Simulation summary

ordered KI0.75Cl0.25 (Pm-3m, #221) / DFT (PBEsol) / longitudinal sound speed in the polycrystalline material 2.759 km/s / polycrystalline transverse sound velocity 1.515 km/s / Debye temperature from elastic constants 147.0 K
SrGeS3 (Pm-3m, #221) / SevenNet-l3i5 (machine-learned potential) / longitudinal sound speed in the polycrystalline material 5.199 km/s / polycrystalline transverse sound velocity 2.800 km/s / Debye temperature from elastic constants 328.5 K
CuCdSi2P4 (I-4, #82) / DFT (PBEsol) / longitudinal sound speed in the polycrystalline material 5.763 km/s / polycrystalline transverse sound velocity 2.675 km/s / Debye temperature from elastic constants 335.3 K
NiRhV4Ta2 (Pm, #6) / DFT (PBEsol) / longitudinal sound speed in the polycrystalline material 5.775 km/s / polycrystalline transverse sound velocity 3.072 km/s / Debye temperature from elastic constants 424.3 K
Ag2Rh2Ca3SrN2 (Fmmm, #69) / DFT (PBEsol) / longitudinal sound speed in the polycrystalline material 4.876 km/s / polycrystalline transverse sound velocity 2.698 km/s / Debye temperature from elastic constants 333.3 K
Ni5Hf (F-43m, #216) / PET-OMat-S (machine-learned potential) / longitudinal sound speed in the polycrystalline material 5.425 km/s / polycrystalline transverse sound velocity 2.914 km/s / Debye temperature from elastic constants 419.9 K
Al3MnY (Pm-3m, #221) / PET-OMat-S (machine-learned potential) / longitudinal sound speed in the polycrystalline material 5.910 km/s / polycrystalline transverse sound velocity 3.304 km/s / Debye temperature from elastic constants 411.7 K
CoCu5 (Pm) / r2SCAN meta-GGA / longitudinal sound speed in the polycrystalline material 5.081 km/s / polycrystalline transverse sound velocity 2.434 km/s / Debye temperature from elastic constants 361.9 K
CoZrTiSi2 (F222, #22) / DFT (PBEsol) (remark: doubtful: it relaxed to a cell whose proportions differ from the given one's by over 8%) / longitudinal sound speed in the polycrystalline material 6.343 km/s / polycrystalline transverse sound velocity 3.049 km/s / Debye temperature from elastic constants 414.2 K
GaAl2WHf2 (C2/m, #12) / DFT (PBEsol) / longitudinal sound speed in the polycrystalline material 5.110 km/s / polycrystalline transverse sound velocity 2.985 km/s / Debye temperature from elastic constants 383.2 K
Fe3Cr5 (Cmmm, #65) / DFT (PBEsol) / longitudinal sound speed in the polycrystalline material 7.209 km/s / polycrystalline transverse sound velocity 3.901 km/s / Debye temperature from elastic constants 582.5 K
Be7MgC4 (P-43m, #215) / DFT (PBEsol) / longitudinal sound speed in the polycrystalline material 12.29 km/s / polycrystalline transverse sound velocity 7.650 km/s / Debye temperature from elastic constants 1283 K
NaCdAs (F-43m) / DFT-LDA / longitudinal sound speed in the polycrystalline material 4.171 km/s / polycrystalline transverse sound velocity 2.377 km/s / Debye temperature from elastic constants 279.9 K
YTi3O6 (R3) / DFT (PBEsol) / longitudinal sound speed in the polycrystalline material 7.651 km/s / polycrystalline transverse sound velocity 3.695 km/s / Debye temperature from elastic constants 555.2 K
VAu5 (P2/m) / r2SCAN meta-GGA / longitudinal sound speed in the polycrystalline material 3.372 km/s / polycrystalline transverse sound velocity 1.404 km/s / Debye temperature from elastic constants 183.0 K
CaSrSe2S2 (Pnc2, #30) / DFT (PBEsol) / longitudinal sound speed in the polycrystalline material 4.783 km/s / polycrystalline transverse sound velocity 2.746 km/s / Debye temperature from elastic constants 317.6 K
CrNaK2H6 (Fm-3m, #225) / MACE-MPA-0+D3(BJ) (machine-learned potential) / longitudinal sound speed in the polycrystalline material 5.159 km/s / polycrystalline transverse sound velocity 3.257 km/s / Debye temperature from elastic constants 453.9 K
AlTe (Fm-3m, #225) / PET-OMat-S (machine-learned potential) / longitudinal sound speed in the polycrystalline material 4.214 km/s / polycrystalline transverse sound velocity 2.368 km/s / Debye temperature from elastic constants 267.8 K
CuNi4 (C2/m, #12) / DFT (PBEsol) (remark: doubtful: it relaxed to a cell whose proportions differ from the given one's by over 8%) / longitudinal sound speed in the polycrystalline material 6.038 km/s / polycrystalline transverse sound velocity 3.161 km/s / Debye temperature from elastic constants 480.2 K
FeRu2Nb (P4/mmm, #123) / r2SCAN meta-GGA / longitudinal sound speed in the polycrystalline material 6.090 km/s / polycrystalline transverse sound velocity 3.204 km/s / Debye temperature from elastic constants 436.5 K
RuCoNi (C2/m) / DFT (PBEsol) / longitudinal sound speed in the polycrystalline material 6.481 km/s / polycrystalline transverse sound velocity 3.643 km/s / Debye temperature from elastic constants 536.7 K
Ni4Mo (C2/m, #12) / r2SCAN meta-GGA / longitudinal sound speed in the polycrystalline material 5.751 km/s / polycrystalline transverse sound velocity 2.763 km/s / Debye temperature from elastic constants 406.9 K
LaY3Si4 (Amm2) / DFT (PBEsol) / longitudinal sound speed in the polycrystalline material 5.844 km/s / polycrystalline transverse sound velocity 3.527 km/s / Debye temperature from elastic constants 414.4 K
ZrHf5CO2 (Cm, #8) / DFT (PBEsol) / longitudinal sound speed in the polycrystalline material 4.836 km/s / polycrystalline transverse sound velocity 2.576 km/s / Debye temperature from elastic constants 344.8 K